At the PBEsol ΔSCF on r²SCAN+rVV10 geometries level, an N atom (in C2H6N; bonded to 2 C, and to Si of the surface) of reacted Mo(NMe2)4 (split into C6H18MoN3 (on O) and C2H6N (on Si)) on dehydrated a-SiO2 (strained, exposed Si sites, 1.4 free OH nm⁻²) (coverage = 0.69/nm2) (remark: not checked against measurements; one small patch, and a learned potential made the glass; the surface is metastable, as it has a lower form; other products may be lower) shows a core-level N 1s binding-energy shift (relative to N bonded to 2 C and Mo in gaseous Mo(NMe2)4) of 1.00 eV.
At the transition-state theory on HSE06-D3(BJ)//r²SCAN+rVV10 level, the ligand transfer O* + COCl2 → O-COCl* + Cl*, which hands Cl to a top Zn atom (originally bonded to 3 O) on unmodified (10-10) surface of B4-type (wurtzite) ZnO (1.34 nm² supercell) (remark: not checked against measurements) shows a log10 of the surface reaction rate constant in s⁻¹ at 150 °C, from the adsorbed state of 11.1, a log10 of the surface reaction rate constant in s⁻¹ at 250 °C, from the adsorbed state of 11.3 and a log10 of the surface reaction rate constant in s⁻¹ at 350 °C, from the adsorbed state of 11.4.